{"formula": "pair of neutral N and Re atoms in vacuum", "case": "lowest electronic state found, relative to the separate atoms", "xc": "scalar-relativistic MP2", "remark": "not checked against measurements", "interaction energy at a separation of 0.2 Å [eV]": 8251.4, "interaction energy at a separation of 0.25 Å [eV]": 5048.7, "interaction energy at a separation of 0.3 Å [eV]": 3286.9, "interaction energy at a separation of 0.35 Å [eV]": 2201.8, "interaction energy at a separation of 0.4 Å [eV]": 1515.1, "interaction energy at a separation of 0.45 Å [eV]": 1073.5}
{"formula": "pair of neutral B and Tc atoms in vacuum", "case": "lowest electronic state found, relative to the separate atoms", "xc": "scalar-relativistic MP2", "remark": "not checked against measurements", "interaction energy at a separation of 0.4 Å [eV]": 868.4, "interaction energy at a separation of 0.45 Å [eV]": 625.7, "interaction energy at a separation of 0.5 Å [eV]": 462.2, "interaction energy at a separation of 0.6 Å [eV]": 265.9, "interaction energy at a separation of 0.7 Å [eV]": 156.6, "interaction energy at a separation of 0.8 Å [eV]": 91.76}
{"formula": "pair of neutral Mg and Ir atoms in vacuum", "case": "lowest electronic state found, relative to the separate atoms", "xc": "scalar-relativistic CCSD(T)", "remark": "not checked against measurements; lacks spin-orbit coupling, which matters here", "interaction energy at a separation of 0.9 Å [eV]": 171.2, "interaction energy at a separation of 1 Å [eV]": 108.1, "interaction energy at a separation of 1.1 Å [eV]": 68.59, "interaction energy at a separation of 1.2 Å [eV]": 43.97, "interaction energy at a separation of 1.3 Å [eV]": 28.54, "interaction energy at a separation of 1.4 Å [eV]": 18.47}
{"formula": "pair of neutral Ni and Tl atoms in vacuum", "case": "lowest electronic state found, relative to the separate atoms", "xc": "scalar-relativistic MP2", "remark": "not checked against measurements", "interaction energy at a separation of 0.8 Å [eV]": 479.2, "interaction energy at a separation of 0.9 Å [eV]": 294.3}